Relaxed structures from a DFT study of Re on Hf's site in HfZrO4 (P21)

They can include metastable forms and reference structures, such as a clean host or a free molecule. Learned potentials proposed many of the starting structures, and made any amorphous part.

A periodic cell (Hf15O64ReZr16, charge -4, net moment 1 μB), relaxed in DD-RSH-CAM:
96
Lattice="-0.0046 0 10.5321 10.0993 0 5.2652 -0.0023 10.1551 5.266" pbc="T T T"
O 2.172 0.494 1.961
Zr 1.239 2.424 2.215
O 2.915 3.132 3.324
O 0.208 1.31 3.858
O 5.25 1.26 3.852
O 0.189 6.398 3.856
O 0.096 3.919 4.145
O 7.887 0.78 4.542
O 2.899 5.647 4.492
O 2.894 0.7 4.57
Hf 3.87 2.518 5.079
Hf 1.165 0.056 5.413
Hf 1.197 5.111 5.446
O 2.181 3.236 5.949
O 2.163 7.807 5.947
O 7.275 3.288 6.005
O 4.869 6.305 6.428
O 4.864 1.262 6.461
O 9.641 1.27 6.626
O 4.879 3.787 6.711
O 7.151 0.682 7.225
O 2.175 0.752 7.197
O 7.233 5.82 7.184
O 2.117 5.597 7.276
Zr 6.242 2.529 7.744
Zr 1.194 2.593 7.724
Zr 1.182 7.644 7.654
Zr 6.22 7.603 7.72
Zr 3.869 5.06 8.087
Zr 8.935 5.107 8.1
Zr 3.885 10.125 8.072
O 2.883 3.249 8.639
O 7.902 3.3 8.614
O 2.87 8.332 8.6
O 7.838 8.386 8.619
O 0.114 1.342 9.008
O 5.251 1.279 9.12
O 0.142 6.426 9.108
O 5.203 6.363 9.07
O 0.234 3.916 9.332
O 0.147 8.941 9.345
O 5.21 8.888 9.337
O 5.209 3.829 9.353
O 2.979 0.655 9.771
O 7.894 0.75 9.821
O 2.822 5.905 9.788
O 7.891 5.865 9.803
Hf 8.962 2.553 10.345
Hf 3.724 2.457 10.388
Hf 3.839 7.628 10.36
Hf 8.983 7.69 10.379
Hf 6.195 0.011 10.685
Re 1.258 0.948 10.732
Hf 6.251 5.044 10.694
Hf 1.177 5.198 10.749
Hf 6.249 10.147 10.709
O 2.173 8.431 11.233
O 7.233 8.365 11.231
O 7.311 3.288 11.252
O 2.542 3.81 11.483
O 9.923 1.311 11.722
O 4.874 6.32 11.653
O 9.893 6.315 11.727
O 4.838 1.268 11.754
O 4.863 8.858 11.943
O 5.045 3.806 12.028
O 9.934 3.816 11.985
O 9.809 8.776 12.029
O 7.211 0.733 12.431
O 7.252 5.824 12.445
O 2.164 6.027 12.47
Zr 6.285 2.534 13.039
Zr 6.208 7.582 12.987
Zr 1.131 7.751 13.038
Zr 3.723 4.933 13.184
Zr 8.944 5.114 13.329
Zr 3.873 10.146 13.325
Zr 8.922 10.141 13.338
O 7.938 3.323 13.9
O 2.879 8.343 13.858
O 7.856 8.328 13.905
O 5.193 6.307 14.298
O 0.08 8.903 14.491
O 5.235 3.777 14.628
O 5.234 8.879 14.578
O 7.891 5.835 15.091
Hf 3.852 7.514 15.546
Hf 9.033 2.557 15.639
Hf 8.898 7.654 15.612
Hf 6.234 5.031 15.953
O 7.221 8.375 16.511
O 9.886 6.433 17.026
O 9.965 3.901 17.2
O 4.849 8.862 17.203
O 9.88 8.955 17.166
Zr 8.905 10.151 18.61

A periodic cell (Hf15O64ReZr16, charge -5), relaxed in DD-RSH-CAM with forces of up to 0.13 eV/Å left:
96
Lattice="-0.0046 0 10.5321 10.0993 0 5.2652 -0.0023 10.1551 5.266" pbc="T T T"
O 2.15 0.435 1.959
Zr 1.245 2.405 2.171
O 2.92 3.118 3.317
O 0.206 1.314 3.859
O 5.24 1.269 3.857
O 0.19 6.405 3.853
O 0.089 3.934 4.181
O 7.863 0.772 4.542
O 2.906 5.634 4.506
O 2.892 0.696 4.581
Hf 3.859 2.527 5.089
Hf 6.239 -0.001 5.446
Hf 1.16 0.06 5.415
Hf 1.212 5.089 5.481
O 2.163 7.809 5.934
O 2.182 3.225 5.969
O 7.27 3.296 6.016
O 4.883 6.319 6.422
O 4.856 1.269 6.468
O 9.638 1.296 6.624
O 4.884 3.803 6.694
O 2.166 0.718 7.227
O 7.145 0.68 7.23
O 7.237 5.826 7.19
O 2.138 5.618 7.287
Zr 1.187 7.665 7.644
Zr 6.217 7.615 7.711
Zr 1.22 2.538 7.825
Zr 6.233 2.554 7.763
Zr 8.923 0.004 8.071
Zr 3.897 5.071 8.086
Zr 8.94 5.101 8.11
Zr 3.865 10.137 8.061
O 2.967 3.26 8.594
O 7.929 3.285 8.608
O 2.882 8.318 8.596
O 7.842 8.374 8.614
O 0.019 1.352 8.974
O 5.233 1.283 9.118
O 0.152 6.44 9.105
O 5.205 6.388 9.069
O 5.291 3.86 9.304
O 5.215 8.899 9.329
O 0.147 8.951 9.341
O 0.219 3.933 9.353
O 3.006 0.504 9.783
O 7.883 0.753 9.823
O 2.834 5.896 9.801
O 7.897 5.864 9.812
Hf 3.57 2.374 10.36
Hf 8.975 2.556 10.362
Hf 3.846 7.629 10.355
Hf 8.989 7.692 10.377
Hf 6.167 0.037 10.68
Re 1.248 0.983 10.673
Hf 6.251 5.037 10.695
Hf 1.175 5.203 10.754
O 2.168 8.422 11.223
O 7.236 8.368 11.223
O 7.32 3.29 11.257
O 2.536 3.805 11.482
O 4.882 6.331 11.648
O 9.918 1.296 11.714
O 9.906 6.319 11.728
O 4.812 1.291 11.758
O 4.867 8.854 11.93
O 9.949 3.806 12.028
O 9.806 8.791 12.019
O 5.075 3.852 12.058
O 7.189 0.739 12.428
O 7.271 5.838 12.448
O 2.157 6.017 12.477
Zr 6.266 2.547 13.044
Zr 6.22 7.577 12.977
Zr 1.13 7.75 13.037
Zr 3.721 4.927 13.191
Zr 8.959 5.108 13.33
Zr 3.889 10.127 13.326
O 2.9 8.292 13.831
O 7.911 3.343 13.912
O 7.868 8.331 13.897
O 5.195 6.305 14.293
O 0.083 8.917 14.489
O 5.225 3.782 14.637
O 5.256 8.87 14.565
O 7.896 5.849 15.098
Hf 3.853 7.52 15.537
Hf 9.026 2.543 15.639
Hf 8.896 7.662 15.606
Hf 6.242 5.03 15.95
O 7.224 8.394 16.509
O 9.888 6.44 17.023
O 9.971 3.911 17.218
O 4.846 8.873 17.191
O 9.877 8.95 17.161
Zr 8.877 10.141 18.587
